Formula & Symmetry & Theory & Result \\
\hline
ZnMgCl4 & C2/m, monoclinic & PBE+D3(BJ) & lowest optical phonon frequency at Γ (imaginary shown as negative) 92.78 cm-1; average ε∞ 3.215; directionally averaged long-wavelength refractive index 1.793 \\
CoMoTi & Ima2, orthorhombic & EAM (force field) & lowest optical phonon frequency at Γ (imaginary shown as negative) 133.4 cm-1 \\
ZrHfN2 & P4/mmm, tetragonal & SevenNet-0 (machine-learned potential) & lowest optical phonon frequency at Γ (imaginary shown as negative) -39.91 cm-1 \\
Ni2CoFe & Pmmm, orthorhombic & EAM (force field) & lowest optical phonon frequency at Γ (imaginary shown as negative) 105.3 cm-1 \\
MgGeO3 & C2/m, monoclinic & DFT-PBE & lowest optical phonon frequency at Γ (imaginary shown as negative) 115.2 cm-1 \\
SnCuAg & I4/mmm, tetragonal & PET-MAD-S 1.6 (machine-learned potential) & lowest optical phonon frequency at Γ (imaginary shown as negative) 62.19 cm-1 \\
ZnHgCdTe3 & Cm, monoclinic & Stillinger-Weber (force field) & lowest optical phonon frequency at Γ (imaginary shown as negative) 53.60 cm-1 \\
AlInS3 & R3c, rhombohedral & DFT-PBE & lowest optical phonon frequency at Γ (imaginary shown as negative) 83.04 cm-1 \\
MgGeN2 & P3m1, trigonal & DFT-PBE & lowest optical phonon frequency at Γ (imaginary shown as negative) 156.6 cm-1 \\
FeTeS & Pmn21, orthorhombic & DFT-r2SCAN & lowest optical phonon frequency at Γ (imaginary shown as negative) 127.1 cm-1 \\
ScTaPd2Sn2 & R3m & DFT-PBE & lowest optical phonon frequency at Γ (imaginary shown as negative) 81.00 cm-1 \\
Sn2GeSi & R3m, rhombohedral & DFT-PBEsol & lowest optical phonon frequency at Γ (imaginary shown as negative) 43.29 cm-1 \\